First-principles data

hexagonal nickel polonide (NiPo) (P6$_{3}$/mmc) / r2SCAN / electrons per atom (filled shells, Ni 3d): 9.0 / band centre from the Fermi level (filled shells, Ni 3d): -1.76 eV / electrons per atom (filled shells, Po 6p): 4.2 / band centre from the Fermi level (filled shells, Po 6p): -4.20 eV
NiIr2InB (P4/mmm) / r2SCAN / electrons per atom (filled shells, Ni 3d): 8.9 / band centre from the Fermi level (filled shells, Ni 3d): -1.84 eV / electrons per atom (filled shells, Ir 5d): 8.0 / band centre from the Fermi level (filled shells, Ir 5d): -3.25 eV / electrons per atom (filled shells, In 5s): 1.1 / band centre from the Fermi level (filled shells, In 5s): -7.10 eV
tetragonal Cu$_{4}$CaSi$_{3}$ (P4/mmm) / r2SCAN / electrons per atom (filled shells, Cu 3d): 9.7 / band centre from the Fermi level (filled shells, Cu 3d): -3.57 eV / electrons per atom (filled shells, Si 3p): 3.5 / band centre from the Fermi level (filled shells, Si 3p): -3.35 eV
monoclinic C$_{6}$H$_{16}$Cl$_{4}$N$_{2}$Pb (P2$_{1}$/c) / r²SCAN+rVV10 / electrons per atom (filled shells, N 2p): 4.0 / band centre from the valence band top (filled shells, N 2p): -8.39 eV / electrons per atom (filled shells, H 1s): 0.6 / band centre from the valence band top (filled shells, H 1s): -6.94 eV / electrons per atom (filled shells, Pb 6s): 2.0 / band centre from the valence band top (filled shells, Pb 6s): -6.20 eV
monoclinic Al$_{3}$Ta$_{4}$Sc$_{2}$C$_{3}$ (C2/c) / r2SCAN / electrons per atom (filled shells, Sc 3d): 1.8 / band centre from the Fermi level (filled shells, Sc 3d): -2.46 eV / electrons per atom (filled shells, Ta 5d): 3.9 / band centre from the Fermi level (filled shells, Ta 5d): -3.31 eV / electrons per atom (filled shells, Al 3p): 2.4 / band centre from the Fermi level (filled shells, Al 3p): -3.27 eV
monoclinic Cu$_{7}$Pt$_{5}$ (P2) / r2SCAN / electrons per atom (filled shells, Pt 5d): 9.1 / band centre from the Fermi level (filled shells, Pt 5d): -3.33 eV / electrons per atom (filled shells, Cu 3d): 9.8 / band centre from the Fermi level (filled shells, Cu 3d): -2.51 eV
YPd2Sn4 (Pnma) / r2SCAN / electrons per atom (filled shells, Y 4d): 2.1 / band centre from the Fermi level (filled shells, Y 4d): -2.88 eV / electrons per atom (filled shells, Pd 4d): 9.3 / band centre from the Fermi level (filled shells, Pd 4d): -3.83 eV / electrons per atom (filled shells, Sn 5s): 1.5 / band centre from the Fermi level (filled shells, Sn 5s): -7.49 eV
monoclinic In$_{5}$Cu$_{2}$Hf$_{4}$ (P2/m) / r2SCAN / electrons per atom (filled shells, In 5p): 2.2 / band centre from the Fermi level (filled shells, In 5p): -3.13 eV
rhombohedral FeY$_{7}$I$_{12}$ (R-3) / r²SCAN+rVV10 / electrons per atom (filled shells, Y 4d): 2.0 / electrons per atom (filled shells, Fe 3d): 6.9 / band centre from the valence band top (filled shells, Fe 3d): -1.39 eV / electrons per atom (filled shells, I 5p): 5.3 / band centre from the valence band top (filled shells, I 5p): -4.38 eV
ScTi2GaN (P4/mmm) / r2SCAN / electrons per atom (filled shells, Sc 3d): 1.9 / band centre from the Fermi level (filled shells, Sc 3d): -2.51 eV / electrons per atom (filled shells, Ti 3d): 2.8 / band centre from the Fermi level (filled shells, Ti 3d): -2.07 eV / electrons per atom (filled shells, Ga 4s): 1.2 / band centre from the Fermi level (filled shells, Ga 4s): -7.10 eV
cubic Ga$_{8}$Cu$_{3}$Pd (Pm-3m) / r2SCAN / electrons per atom (filled shells, Pd 4d): 9.2 / band centre from the Fermi level (filled shells, Pd 4d): -3.99 eV / electrons per atom (filled shells, Cu 3d): 9.6 / band centre from the Fermi level (filled shells, Cu 3d): -3.96 eV / electrons per atom (filled shells, Ga 4s): 1.1 / band centre from the Fermi level (filled shells, Ga 4s): -6.45 eV
LaIr2Ga3 (Cmcm) / r2SCAN / electrons per atom (filled shells, Ga 4s): 1.0 / band centre from the Fermi level (filled shells, Ga 4s): -7.33 eV / electrons per atom (filled shells, Ga 4p): 2.1 / band centre from the Fermi level (filled shells, Ga 4p): -3.76 eV